Y2Cu3As4 in I4/mmm | r2SCAN+rVV10 | net magnetization 0.00 μB/atom